First-principles data

compound & symmetry & functional & calculated band-gap energy [eV] & experiment \\
\hline
Hf2PNS & P21/m & r²SCAN+rVV10 & 0.0 & - \\
Cs₁₂GaGe₄NbS₁₈ & Cm & HSE06 hybrid DFT & 1.7 & - \\
CsRb₅Te₃ (cesium rubidium telluride) & Pnma & HSEsol & 2.5 & - \\
La₅Ge₈ (lanthanum germanide) & Fdd2 & HSE06 hybrid DFT & 0.0 & - \\
orthorhombic LaFeO₃ & Pnma & HSE06 hybrid DFT & 3.6 & - \\
GeIr₂O₇ & C2/c & r²SCAN+rVV10 & 0.0 & - \\
PNO₅ & P2₁2₁2₁ & r²SCAN+rVV10 & 3.4 & - \\
Li₆Cu₅AuAs₂OCl₂ & P4/mmm & HSE06 hybrid DFT & 0.0 & - \\
In₂B (indium boride) & Cmcm & r2SCAN meta-GGA & 0.0 & - \\
Zn₂In₂S₅ (zinc indium sulfide) & R3m & HSE06 hybrid DFT & 0.8 & band gap 2.7 eV (IIIa, 300 K, direct, E perpendicular to c, absorption) \\
FeAuF₆ (iron gold fluoride) & R32 & HSE06 hybrid DFT & 3.2 & - \\
K₂Ge₂Te₃ & P2₁3 & r²SCAN+rVV10 & 1.9 & - \\
Mn₃C (manganese carbide) & P6₃22 & r2SCAN meta-GGA & 0.0 & - \\
BaFe6O10 & Fm-3 & r²SCAN+U & 2.6 & - \\
ringwoodite (Mg₂SiO₄) & - & GW (G0W0 from r²SCAN) & 8.6 & Mg2SiO4 (forsterite, olivine, Pnma): band gap 8.8 eV (approximate) \\
ScZn2Ga & Cmc21 & r2SCAN meta-GGA & 0.0 & - \\
Ca₂La₃Ge₅ (calcium lanthanum germanide) & P2₁/c & r2SCAN meta-GGA & 0.1 & - \\
GeSe₂S & Pna2₁ & HSE06 hybrid DFT & 2.5 & - \\
CsPt2In & C2/c & HSE06 hybrid DFT & 0.0 & - \\
CsMoO3F & P4bm & HSE06 hybrid DFT & 2.9 & - \\
K₈MnGa₄Al₃O₁₆(OH)₄ & P1 & HSE06 hybrid DFT & 1.9 & - \\
SnReCl₆ (tin rhenium chloride) & P3̄1c & HSE06 hybrid DFT & 2.2 & - \\
Ag2HfO3 & P63 & r2SCAN meta-GGA & 1.6 & - \\
SrC₂ (strontium carbide) & I4/mcm & HSE06 hybrid DFT & 2.4 & - \\